| Crystal | Symmetry | System | Functional | Remark | Result |
|---|---|---|---|---|---|
| (10$\bar{1}$0)-oriented FeCo$_8$Ni$_3$ surface | P$\bar{3}$1m | 11.1 Å film | r2SCAN+rVV10 | - | net magnetic moment μ 1.7 μ_B/atom |
| (001)-oriented AgCu$_4$ surface | C2/m | 8.2 Å film | MS1 | - | work function φ 4.3 eV |
| (100)-oriented La$_3$CoBi surface | I4/mcm | 3.7 Å film | hybrid DFT (HSE06) | doubtful | D(E) averaged from about 0.2 eV below to about 0.2 eV above E$_F$ 0.329 states/eV per atom |
| TaNb$_3$Ru$_{12}$ | Im$\bar{3}$m | - | DFT (PBEsol) | - | polycrystalline P-wave velocity 6.364 km/s; polycrystalline transverse sound velocity 3.461 km/s; Debye temperature Θ$_D$ from the average sound velocity 473.7 K |
| Au3SbBi2 | - | (100) film, about 14 Å thick ({11-20} on the underlying hexagonal axes) | optB88-vdW | - | D(E) averaged from about 0.2 eV below to about 0.2 eV above E$_F$ 0.435 states/eV per atom |
| Pt$_3$TeS$_4$Se | - | phosphorus at the sulfur position (site 1 of 2) in a sheet, 1 in 16 | MS0 | doubtful | work function φ 5.0 eV |
| ZnSiSbAs | I212121 | - | DFT (r2SCAN) | - | bulk modulus K 65 GPa |
| Bi$_2$Ge$_3$O$_9$ | P6$_3$/m | - | MVS | - | theoretical largest spacing between adjacent energy levels near the Fermi level 3.974 eV; theoretical E$_{LUMO}$ − E$_{HOMO}$ 3.974 eV |
| (010)-oriented Cd$_4$ZnTe$_5$ surface | Cm | 9.0 Å film | rev-vdW-DF2 | doubtful: it includes the strain energy of another functional's geometry | E$_{surf}$ 0.3 J/m² |
| Pt2Al3 | P-3m1 | Mg substituting for Pt, 1 in 18 | AM05 | doubtful: it includes the strain energy of another functional's geometry | energy of substitution 3.2 eV |
| Sc$_4$As$_3$S | Cmmm | - | DFT (PBEsol) | - | D(E) averaged from about 0.4 eV below to about 0.4 eV above E$_F$ 0.264 states/eV per atom |
| (110)-oriented Nb$_2$WMo surface | P4/mmm | 6.8 Å film | BEEF-vdW | - | work function φ 4.8 eV |
| (110)-oriented VMnFeGa surface | F$\bar{4}$3m | 6.0 Å film | BEEF-vdW | doubtful | D(E) averaged from about 0.2 eV below to about 0.2 eV above E$_F$ 0.847 states/eV per atom; spin polarisation of the electronic states near the Fermi level -29.06 %; largest local spin magnetic moment μ$_{spin}$ 3.518 Bohr magnetons |
| Cs$_2$SnCl$_3$Br | I4mm | - | DFT (r2SCAN) | - | electron band mass 0.27 mₑ |
| Cd$_2$HgZn$_3$S$_6$ | Pm | - | WC | - | ΔE$_f$ -0.7 eV/atom |
| (100)-oriented NbPt$_6$Ni$_2$ surface | C2/m | 11.0 Å film | hybrid DFT (HSE06) | - | work function φ 5.1 eV |